Computed values

- w-AlN, N interstitial complexed with a Ga atom occupying an Al lattice site, charge +2, spin 1/2, about C1 symmetry, nucleus: N with 4 Al at 1.85 to 1.91 Å, 2.85 Å from the atom with the most spin: r²SCAN on HSE06 geometries (remark: in a test radical the isotropic part was over 25% off the all-electron value) ¹⁴N isotropic hyperfine coupling constant 5.18 MHz, nitrogen-14 anisotropic hyperfine parameter (A∥ − a)/2 1.61 MHz
- β-Si3N4, antisite Si on the N sublattice complexed with a Ge atom occupying a Si lattice site, charge +2, spin 1/2, on the N site with 3 Si at a mean 1.74 Å, about Cs symmetry, nucleus: N with 3 Si at 1.72 to 1.74 Å, 3.99 Å from the atom with the most spin, mean of 2 alike: PBEsol on HSE06 geometries ¹⁴N isotropic hyperfine coupling constant 1.83 MHz, nitrogen-14 anisotropic hyperfine parameter (A∥ − a)/2 0.71 MHz, ¹⁴N quadrupole coupling constant e²qQ/h -2.09 MHz, Voronoi spin population of the atom 0.012 electrons
- wurtzite GaN (P63mc), Be on Ga's site next to Fe on Ga's site, charge -1, spin 5/2, about C1 symmetry, nucleus: N with 3 Ga at 1.94 to 1.95 Å and 1 Fe at 1.98 Å, 1.98 Å from the atom with the most spin: HSE06 ¹⁴N isotropic hyperfine coupling constant 5.10 MHz, nitrogen-14 anisotropic hyperfine parameter (A∥ − a)/2 0.96 MHz, ¹⁴N quadrupole coupling constant e²qQ/h -0.81 MHz, ηQ 0.08, Voronoi spin population of the atom 0.158 electrons, s-projected spin magnetization within the atom's PAW sphere 0.010 electrons
- sinoite (Si2N2O), Co atom occupying a Si lattice site, charge -2, spin 3/2, about C1 symmetry, nucleus: N with 2 Si at 1.65 Å and 1 Co at 1.96 Å, 1.96 Å from the atom with the most spin, the lower in isotropic coupling's size of 2 such: PBEsol on HSE06 geometries ¹⁴N isotropic hyperfine coupling constant 5.49 MHz, nitrogen-14 anisotropic hyperfine parameter (A∥ − a)/2 0.97 MHz, Voronoi spin population of the atom 0.094 electrons
- h-BN (P63/mmc), B on N's site next to Mg on B's site, at the measured lattice, charge +2, spin 1/2, about Cs symmetry, nucleus: N with 4 B at 1.53 to 1.62 Å, 1.62 Å from the atom with the most spin: HSE06 ¹⁴N isotropic hyperfine coupling constant 9.89 MHz, nitrogen-14 anisotropic hyperfine parameter (A∥ − a)/2 1.65 MHz, ¹⁴N quadrupole coupling constant e²qQ/h 0.96 MHz, ηQ 0.11, Voronoi spin population of the atom 0.028 electrons, s-projected spin magnetization within the atom's PAW sphere 0.003 electrons